α-Al2O3 (0001) (hydroxylated, bridging OH: 15.3 nm⁻²), C atom (bonded to H, 2 C and Mg; one of 5 alike) of intact adsorbed MgCp2, surface coverage 0.73 nm⁻²
functional: PBEsol ΔSCF on r2SCAN+rVV10 geometries
remark: its lab check passed, but had no case like this; partly dissociated, with a bond stretched by over 18%
C 1s binding energy (referenced to the vacuum level of the adsorbate-free surface, calibrated to one measured line): 287.92 eV

bare cobalt(0001), reaction Hf(NMe2)4 → C8H23HfN4* + H* (by C-H scission; Hf(NMe2)4 = tetrakis(dimethylamido)hafnium) at a full inhibitor layer of aniline (bound by aniline → C6H6N* + ½ H2; 2.0 per nm²), less one molecule per cell,, in-plane cell area 1.47 nm², pressure of the gas 10 Pa
functional: transition-state theory on r2SCAN+rVV10
remark: not checked against measurements; assumes that the H is carried off; no path to this product was searched; with estimated vibrations
log10(r_net / s⁻¹) per site at 150 °C, competing reactions neglected: 0.7
log10(r_net / s⁻¹) per site at 250 °C, competing reactions neglected: -0.5
log10(r_net / s⁻¹) per site at 350 °C, competing reactions neglected: -1.2

Cl/Pt(111), Cl at 2.1 at./nm², strongest binding site
functional: RPBE on rescaled rev-vdW-DF2 geometries
remark: the same calculation in rev-vdW-DF2 missed its lab check on pure metals
adsorption energy (Cl taken from gaseous HCl minus ½ H2, negative if exothermic): -0.05 eV

hexagonal lanthana in P-3m1, #164, Mn-on-La substitution (Mn_La), spin-polarized, total moment 3 μB at charge state +1 and 4 μB at charge state 0, not the lowest-energy structure but a metastable one at charge state +1
functional: DD-r2SCAN
remark: one charge is never the lowest (negative U); may be a broken-symmetry spin state; such values missed their lab check
vertical emission energy for recombination of a conduction band electron with the defect in charge state +1: 3.68 eV
vertical optical transition energy for electron ionization at q = 0: 5.89 eV

CsGa7 in R-3m, r2SCAN structure
functional: DFT-PBEsol
ρ₀λ product along a (constant mean free path approximation): 32.5 ×10⁻¹⁶ Ω m²
resistivity–mean free path product for transport along c, constant-λ approximation: 157 ×10⁻¹⁶ Ω m²
ρλ product (constant mean free path, from the direction-averaged conductivity): 44.2 ×10⁻¹⁶ Ω m²

V_O near the interfaces of SiO2 on polar-terminated GaN, interface 1 between GaN (Ga face, (0001)) and amorphous SiO2, 4.4 Å into the SiO2, 2 Si nearest neighbours
functional: DFT-HSE06
remark: one site in one model
net magnetic moment (spin only) in charge state 0: 0.00 μ_B
R_min(Si-Si) across the vacancy (charge 0): 2.43 Å

α-cristobalite SiO2(101) with a single-silanol density of 4.9 × 10^14 cm⁻², etch step (*CH2)2(*O)SiF + HCl(g) → (*CH2)(*O)SiClF + *CH3 (HCl breaking the Si-C back bond; CH2 in place of two of the site's O neighbours), surface unit cell of 1.63 nm²
functional: r2SCAN+rVV10
remark: not checked against measurements
adsorption energy before reaction (negative if bound): -0.51 eV
energy of reaction, separated reactants to product: -0.05 eV
best-site reaction energy, ΔEr, with the separated reactants as the zero of energy: -0.29 eV

polar orthorhombic (Pca21) HfO2 with uncompensated vacancies on 1.56% of the O sites, (111) film at 0% biaxial strain, Hf32O63 cell, single domain, axis 1 the long one and 3 along the polarization as counted from fluorite
functional: DFT-PBEsol
remark: not checked against measurements
elastic constant C44: 91 GPa
elastic constant C55: 93 GPa
elastic constant C66: 134 GPa

Be-doped, O-deficient tetragonal HfO2 (P42/nmc) with Be on 3.12% of cation sites and compensating vacancies on 1.56% of O sites, on a (111) polar-phase template at 0% epitaxial strain, in its own energetically favored orientation, one Hf31BeO63 quasirandom configuration
functional: DFT-PBEsol
remark: not checked against measurements; the tetragonal cell is distorted, and is tetragonal only on average; the atoms moved further after the cell was relaxed, which leaves some stress
mean electronic dielectric constant: 5.05

isolated neutral Zn–Ga diatomic system, head-on approach along the lowest potential curve found, at the stated c.m. energy
functional: scalar-relativistic ωB97M-V
remark: not checked against measurements
closest-approach distance at 1 eV: 2.028 Å
closest-approach distance at 3 eV: 1.809 Å
closest-approach distance at 10 eV: 1.529 Å
closest-approach distance at 30 eV: 1.265 Å
closest-approach distance at 100 eV: 1.005 Å
closest-approach distance at 300 eV: 0.788 Å

InGaZnO4 (amorphous), O atom (bonded to 2 In and 1 Ga; 3.40 Å from the defect) at an O vacancy holding one H (charge +1; as H on metal; the missing O was bonded to 1 In and 2 Ga; nearest metals Ga at 1.9 Å, Ga at 2.1 Å, In at 2.3 Å, Zn at 2.8 Å and Zn at 3.1 Å)
functional: DFT-r2SCAN
remark: such values missed their lab check; a learned potential made the glass; includes a lasting rearrangement of the glass
¹⁷O NMR quadrupolar coupling parameter C_Q: 4.35 MHz
asymmetry parameter η of the electric field gradient tensor: 0.57

wurtzite indium nitride, Zr-on-In substitution (Zr_In)
functional: DFT-HSE06
nearest-neighbour Zr–N distance, charge state +1: 2.08 Å
Δr(Zr) from the lattice site, q = +1: 0.02 Å

Al(iPr-amd)Cl adsorbed on Al/Co-terminated CoAl(110), iPr-amd: N,N'-diisopropylacetamidinate
functional: RPBE//rev-vdW-DF2
remark: the same calculation in rev-vdW-DF2 missed its lab check; the program warned about an electronic state
ΔEf (vs. Al(s), CH4(g), NH3(g), HCl(g), H2(g)): 5.52 eV

rutile TiO2 with 1 Al for Ti and 1 Ta for Ti in 8 formula units, lowest arrangement found, (110) film at -2% biaxial strain, space group Cm, the ideal rutile cell's axes a ≤ b, single domain at 0 K and fixed strain
functional: DFT (LDA)
remark: the same calculation in r2SCAN+rVV10 missed its lab check; for one orientation of the dopants; the cell is polar, so this may be a frozen ferroelectric's response; undoped rutile TiO2 comes out much too soft
effective dielectric constant perpendicular to the film plane over a ±1 MV/cm field range: 101
P_ind normal to the film (E = 1 MV/cm, stiffer sense): 7.98 μC/cm2
out-of-plane energy storage density at 1 MV/cm (stiffer polarity): 3.97 J/cm³

gas-phase ion-pair formation e⁻ + GeMe3Cl → GeMe2Cl⁺ + CH3⁻ + e⁻
functional: ωB97M-V//ωB97X-D3(BJ)
remark: not checked against measurements
thermodynamic energy threshold E_thr at 0 K: 10.25 eV

wurtzite GaN in P63mc, Pd on Ga's site, net spin 2 μB at charge +1 and 3 μB at charge 0
functional: DD-r2SCAN
remark: such values missed their lab check
full width at half maximum of the emission band at 0 K for electron capture at charge +1: 0.42 eV

acidic hydrolysis of Si(OH)3-OH at the Si-O bond by H3O⁺ in aqueous solution, with 3 extra explicit water molecules and 1 M etchant, via an associative route
functional: DLPNO-CCSD(T)/CBS//B3LYP-D4 plus ωB97M-V/SMD solvation
remark: this method missed its lab check; the change with temperature is unreliable; probably too high, as the hydronium must stay beside the bond
per-bond log10 TST rate (rate in s⁻¹) for 1 M etchant at T = 80 °C: 0.6
per-bond log10 TST rate (rate in s⁻¹) for 1 M etchant at T = 160 °C: 1.1

OH-terminated amorphous HfO2 (6.7 OH nm⁻²), Cl atom (in Cl5Si2; bonded to Si; one of 5 alike) of reacted Si2Cl6 (split into Cl5Si2 (on O) and Cl (with no bond to the surface)), surface coverage 0.84 nm⁻²
functional: PBEsol ΔSCF on r2SCAN+rVV10 geometries
remark: its lab check passed, but had no case like this; one small patch, and a learned potential made the glass; other products may be lower
Cl 2p3/2 binding energy (referenced to the vacuum level of the adsorbate-free surface, calibrated to one measured line): 204.67 eV

one Zr atom on free-standing monolayer 1H-MoS2 with a 21.8° tilt boundary of pentagons and heptagons, with S-S bonds
functional: rev-vdW-DF2 on r2SCAN+rVV10 geometries
remark: not checked against measurements; leaving the opening costs more
trans-sheet penetration energy barrier measured from the deepest adsorption or binding site: 1.69 eV

bare Ru(0001), surface Ru atom (bonded to 9 Ru, and to Si of the adsorbate; level with the adsorbate-free surface's top heavy atom) beside the adsorbed product of the step SiH3(NiPr2) → SiH3* + NiPr2*, coverage 0.99 per nm²
functional: r2SCAN on r2SCAN+rVV10 geometries
remark: the product may have lower forms
Ru Bader charge (ground state): -0.30 e
final-state Bader charge of Ru, including the core-hole charge: -0.57 e

amorphous In-Ga-Zn oxide (In:Ga:Zn = 2:1:3), In atom (with a share of the trapped electrons; neighbours O at 2.09, 2.14, 2.26 and 2.62 Å; nearest metal Ga at 2.63 Å; 2.09 Å from the defect) at an O vacancy holding one H (charge -1; as H on metal; the missing O was bonded to 2 In, 1 Ga and 1 Zn; nearest metals In at 2.1 Å, Zn at 2.1 Å, Ga at 2.1 Å, In at 2.2 Å and Zn at 3.3 Å)
functional: LAK on r2SCAN geometries
remark: such values missed their lab check, which had only other elements; a learned potential made the glass; metals trap two of the electrons, and in HSE06 such forms are almost never as stable as charge +1; includes a lasting rearrangement of the glass; the sign means little, as η is near 1
¹¹⁵In NQCC (C_Q): -330 MHz
asymmetry parameter η of the electric field gradient tensor: 0.91

reaction 2 Ru(C6H6)(chd)(g) + 9 SiH2Cl2(g) → Ru2Si3(s) + 4 C6H6(g) + 6 SiHCl3(g) + 8 H2(g), chd: 1,3-cyclohexadiene
functional: r2SCAN+rVV10//rev-vdW-DF2
remark: this method missed its lab check, putting depositions too far uphill
E_elec(products) − E_elec(reactants): -5.69 eV
ΔrG at 200 °C, pi = 1 bar for every gas: -9.96 eV
ΔrG at 300 °C, pi = 1 bar for every gas: -10.71 eV
ΔrG at 400 °C, pi = 1 bar for every gas: -11.47 eV

bare tungsten(110), reaction Mo(cht)(CO)3 → C10H7MoO3* + H* (by C-H scission; Mo(cht)(CO)3 = tricarbonyl(cycloheptatriene)molybdenum) at a full inhibitor layer of 3-hexyne (bound by hexyne → C6H9* + ½ H2; 3.4 per nm²), in-plane cell area 1.48 nm², pressure of the gas 10 Pa
functional: transition-state theory on rev-vdW-DF2//r2SCAN+rVV10
remark: not checked against measurements; assumes that the H is carried off; from a constrained structure, not a true saddle; the top may be a constrained point on the way into the layer; with estimated vibrations
log10(r_net / s⁻¹) per site at 150 °C, competing reactions neglected: -39.3
log10(r_net / s⁻¹) per site at 250 °C, competing reactions neglected: -32.6
log10(r_net / s⁻¹) per site at 350 °C, competing reactions neglected: -28.1

cubic copper (Cu) in Fm-3m, #225, (111) cleavage with Ag replacing Cu atoms at the fracture plane, 4.52 Ag atoms/nm² (1 per 4 primitive surface cells), charge-neutral supercell, cleaved between atomic layers 2.06 Å apart
functional: r2SCAN+rVV10 on r2SCAN geometries
remark: not checked against measurements
W_sep(with Ag) − W_sep(pure) per Ag atom for rigid cleavage: -0.42 eV
ideal cleavage strength (rigid separation, estimated at the opening where the r2SCAN stress peaks): 21.6 GPa
peak traction change Δσ_max/σ_max,0 relative to the pure crystal (estimated at the r²SCAN peak opening): -10.0 %